DFT results

Within r²SCAN, Sb(Ge) in GeSi5 in P2/m, #10 (1-in-4 replacement) is found to have a calculated largest eigenvalue gap in the neighborhood of the Fermi level of 0.654 eV and a calculated energy separation between the highest filled and lowest empty states of 0.000 eV.

Within r²SCAN, Si7C in P-43m is found to have a D(E) averaged from about 0.4 eV below to about 0.4 eV above E_F of 0.049 states/eV per atom.

a NbP(1 1 0) slab in I41md, #109 (d_slab = 5.9 Å) was studied in PBEsol, where its surface energy γ equals 2.49 J/m².

SnSi5 in P3m1, #156 was studied in r²SCAN (remark: doubtful: the gap is so narrow that the bands may be inverted), where its m_h* (harmonic average over directions) equals 0.195 mₑ.

Within PBE, a LaH2F(11-20) slab in P6/mmm, #191 (d_slab = 4.1 Å) is found to have an ionization potential (IP) of 4.75 eV.

Within PBE, 3R-MoS2 in R3m is found to have a calculated energy band gap of 0.75 eV.

Within PBEsol, a MnP-type CrAs(0 1 0) slab (d_slab = 7.2 Å) is found to have a work function φ of 4.81 eV.

The (110) surface of ScVGe4 in F222 (4.4 Å film) was studied in LDA, where its D(E) averaged from about 0.2 eV below to about 0.2 eV above E_F equals 0.655 states/eV per atom.

Within r²SCAN, Al4N3F3 in C2, #5 is found to have a calculated E_g (direct) of 3.705 eV.

Within HSEsol, Si(C) (site 1 of 2) in hexagonal graphite (C) (1-in-36 replacement) (remark: doubtful: the step to a band edge, which was taken from another method's bands, may not hold here) is found to have a calculated energy separation between the highest filled and lowest empty states of 0.000 eV.

rock-salt VC in Fm-3m, #225 was studied in PBEsol, where its D(E) averaged from about 0.4 eV below to about 0.4 eV above E_F equals 0.553 states/eV per atom.

Vanadium incorporated on the cadmium sublattice in MgCdTe2 in R3m, #160 (+0.75% biaxial strain in the (0001) plane (cubic {111}), 25% V substitution) was studied in PBEsol, where its net magnetic moment of the simulation cell (spin only) equals 3 Bohr magnetons and its max. atomic spin moment m_s equals 2.496 Bohr magnetons.

Neutral V(Mg) in MgZnGeO4 in Imma, #74 (28 atoms/cell) was studied in RPBE, where its net magnetic moment of the simulation cell (spin only) equals 1.999 Bohr magnetons and its max. atomic spin moment m_s equals 0.394 Bohr magnetons.

Within PBE, a Ni2B(1 0 1) slab in I4/mcm, #140 (d_slab = 8.1 Å) is found to have a surface energy γ of 2.23 J/m².

Within r²SCAN, Pd substituting for Cu in θ-Al2Cu in I4/mcm (1 in 8) is found to have a unit-cell parameter a of 6.010 Å, a lattice constant c of 4.846 Å, an avg. dopant–NN distance (10 neighbors) of 2.567 Å and a change in average atomic volume of 1.402 %.

Within PBEsol, a SrCuMnAs2(1 0 0) slab in I-4m2, #119 (d_slab = 8.1 Å) is found to have a magnetic moment of 0.80 Bohr magnetons per atom.